Computed values

At the r2SCAN+U level, the (010) surface plane of calcium bismuth chromium oxide (Ca<sub>2</sub>BiCrO<sub>6</sub>) (space group Cmc2<sub>1</sub>, no. 36) shows an adsorption energy of H on an anion of -0.83 eV.
According to r2SCAN+U with 6 eV on Ni, the (010) surface of MgZnNiMnTi4O12 (space group P1) (on: anion, u: Ni 6) has an adsorption energy of H on an anion of 0.32 eV.
According to r²SCAN, the (100) surface of Ba2BiScO6 (space group Fm-3m) has an adsorption energy of H on an anion of -1.70 eV.
At the r2SCAN+U level, the (11-2) surface plane of titanium vanadium oxide (TiV<sub>2</sub>O<sub>4</sub>) (space group P-1, no. 2) (on: anion) shows an adsorption energy of H on an anion of 0.27 eV.
At the r2SCAN+U level, the (010) surface plane of zinc scandium molybdenum oxide (ZnScMo<sub>3</sub>O<sub>8</sub>) (space group Cc, no. 9) shows an adsorption energy of H on an anion of -0.61 eV.
According to r2SCAN+U, the (010) surface of CuV2O6 (space group P-1) (on: anion) has an adsorption energy of H on an anion of -1.57 eV.
At the r2SCAN+U with 0 eV on Mo level, the (11-20) surface plane of strontium molybdenum oxide (Sr<sub>3</sub>MoO<sub>6</sub>) (space group R-3, no. 148) (on: anion, u: Mo 0) shows an adsorption energy of H on an anion of -0.60 eV.
According to r2SCAN+U, the (111) surface plane of magnesium molybdenum oxide (MgMo<sub>2</sub>O<sub>4</sub>) (space group Fd-3m, no. 227) has an adsorption energy of H on an anion of -0.39 eV.
At the r²SCAN level, orthorhombic ErVO<sub>3</sub>(121) (on: anion) shows an adsorption energy of H on an anion of -0.02 eV.
According to r²SCAN, PdSbO<sub>4</sub>(11-1) (space group P2<sub>1</sub>/c, no. 14) (on: anion) has an adsorption energy of H on an anion of -1.61 eV.
According to r²SCAN, the (001) surface of BaY2O4 (space group Pnma) has an adsorption energy of H on an anion of 0.18 eV.
At the r2SCAN+U level, Ruddlesden-Popper SrNdCoO<sub>4</sub>(110) (space group I4mm, no. 107) shows an adsorption energy of H on an anion of -1.83 eV.